First-principles data

At the RPBE + harmonic transition-state theory on rescaled r²SCAN geometries and vibrations level, Oᵢ migration in Cu (Fm3̄m) (in 1 bar H₂O + 1 bar H₂, dilute limit assumed, compound phases excluded) (remark: the same calculation in r2SCAN missed its lab check on diffusivities) shows a base-10 logarithm of the permeability in atoms per meter per second at 100 °C of -21.3, a base-10 logarithm of the permeability in atoms per meter per second at 400 °C of -2.7 and a base-10 logarithm of the permeability in atoms per meter per second at 800 °C of 6.2. At the r²SCAN+rVV10 + harmonic transition-state theory on rescaled r²SCAN geometries and vibrations level, Fᵢ migration in AuAl₂ (Fm3̄m) (in 1 bar HF + 1 bar H₂, dilute limit assumed, compound phases excluded) (remark: not checked against measurements; the barrier differs much at the rougher settings that chose the path; in at least one functional the barrier is too small to resolve) shows a base-10 logarithm of the permeability in atoms per meter per second at 100 °C of 6.3, a base-10 logarithm of the permeability in atoms per meter per second at 400 °C of 11.7 and a base-10 logarithm of the permeability in atoms per meter per second at 800 °C of 14.3. At the r²SCAN + harmonic transition-state theory level, O migration by the interstitial mechanism in RhAl (Pm-3m) (under 1 bar of O2, as if the solution stayed dilute and no compound formed) (remark: not checked against measurements) shows a base-10 logarithm of the permeability in atoms per meter per second at 100 °C of 8.7, a base-10 logarithm of the permeability in atoms per meter per second at 400 °C of 12.9 and a base-10 logarithm of the permeability in atoms per meter per second at 800 °C of 14.9. At the r²SCAN+rVV10 + harmonic transition-state theory on rescaled r²SCAN geometries and vibrations level, Cᵢ migration in RuSi (Pm3̄m) (in 1 bar CH₄ + 1 bar H₂, dilute limit assumed, compound phases excluded) (remark: not checked against measurements) shows a base-10 logarithm of the permeability in atoms per meter per second at 100 °C of -53.3, a base-10 logarithm of the permeability in atoms per meter per second at 400 °C of -17.1 and a base-10 logarithm of the permeability in atoms per meter per second at 800 °C of 0.0. At the PBEsol + harmonic transition-state theory on rescaled r²SCAN geometries and vibrations level, N migration by the interstitial mechanism in Ir (Fm-3m) (under 1 bar of N2, as if the solution stayed dilute and no compound formed) (remark: the same calculation in r2SCAN missed its lab check on diffusivities) shows a base-10 logarithm of the permeability in atoms per meter per second at 100 °C of -49.8, a base-10 logarithm of the permeability in atoms per meter per second at 400 °C of -19.5 and a base-10 logarithm of the permeability in atoms per meter per second at 800 °C of -5.4. At the PBEsol + harmonic transition-state theory on rescaled r²SCAN geometries and vibrations level, Hᵢ migration in MoC (P6̄m2) (without tunneling correction, parallel to [001] (fastest direction), H₂ pressure of 1 bar, dilute-solution approximation, ignoring compound precipitation) (remark: not checked against measurements; the barrier along one axis is at rougher settings; one hop wasn't confirmed by a DFT saddle, so a barrier may be higher) shows a base-10 logarithm of the permeability in atoms per meter per second at 100 °C of 8.6, a base-10 logarithm of the permeability in atoms per meter per second at 400 °C of 13.5 and a base-10 logarithm of the permeability in atoms per meter per second at 800 °C of 15.8. According to r²SCAN + harmonic transition-state theory, Fᵢ migration in RuAl (Pm3̄m) (P_F₂ = 1 bar, hypothetical dilute solution with compound formation suppressed) (remark: not checked against measurements; rough, as the barrier is comparable to kT) has a base-10 logarithm of the permeability in atoms per meter per second at 100 °C of 4.6, a base-10 logarithm of the permeability in atoms per meter per second at 400 °C of 10.6 and a base-10 logarithm of the permeability in atoms per meter per second at 800 °C of 13.4. According to r²SCAN + harmonic transition-state theory, Cᵢ migration in Ni₂Si (Pnma) (fastest direction: [010], at 1 bar CH₄ and 1 bar H₂, dilute limit, compound formation neglected) (remark: not checked against measurements) has a base-10 logarithm of the permeability in atoms per meter per second at 100 °C of -35.5, a base-10 logarithm of the permeability in atoms per meter per second at 400 °C of -7.5 and a base-10 logarithm of the permeability in atoms per meter per second at 800 °C of 5.8. According to r²SCAN+rVV10 + harmonic transition-state theory on rescaled r²SCAN geometries and vibrations, Oᵢ migration in TiAl (P4/mmm) (highest-D direction, near-isotropic, exposed to H₂O and H₂ each at 1 bar, Henrian behavior and no compound precipitation assumed) (remark: not checked against measurements; run without spin, though r2SCAN would give the crystal moments; a lower path may have been missed; reaching this path from the most stable site may cost more; beyond the dilute limit, so only a formal value) has a base-10 logarithm of the permeability in atoms per meter per second at 100 °C of 22.6, a base-10 logarithm of the permeability in atoms per meter per second at 400 °C of 21.7 and a base-10 logarithm of the permeability in atoms per meter per second at 800 °C of 21.5. According to r²SCAN + harmonic transition-state theory, Cᵢ migration in V (Im3̄m) (in 1 bar CH₄ + 1 bar H₂, dilute limit assumed, compound phases excluded) (remark: this method missed its lab check on diffusivities; run without spin, though r2SCAN would give the crystal moments; beyond the dilute limit, so only a formal value) has a base-10 logarithm of the permeability in atoms per meter per second at 100 °C of 16.8, a base-10 logarithm of the permeability in atoms per meter per second at 400 °C of 21.7 and a base-10 logarithm of the permeability in atoms per meter per second at 800 °C of 24.2. According to r²SCAN + harmonic transition-state theory, Cᵢ migration in Ni₃Al (Pm3̄m) (in 1 bar CH₄ + 1 bar H₂, dilute limit assumed, compound phases excluded) (remark: not checked against measurements; run without spin, though r2SCAN would give the crystal moments; beyond the dilute limit, so only a formal value) has a base-10 logarithm of the permeability in atoms per meter per second at 400 °C of 2.5 and a base-10 logarithm of the permeability in atoms per meter per second at 800 °C of 12.3. At the r²SCAN+rVV10 + harmonic transition-state theory on rescaled r²SCAN geometries and vibrations level, Oᵢ migration in Pt (Fm3̄m) (P_O₂ = 1 bar, hypothetical dilute solution with compound formation suppressed) (remark: the same calculation in r2SCAN missed its lab check on diffusivities; run without spin, though r2SCAN would give the crystal moments) shows a base-10 logarithm of the permeability in atoms per meter per second at 100 °C of -23.8, a base-10 logarithm of the permeability in atoms per meter per second at 400 °C of -5.0 and a base-10 logarithm of the permeability in atoms per meter per second at 800 °C of 3.8.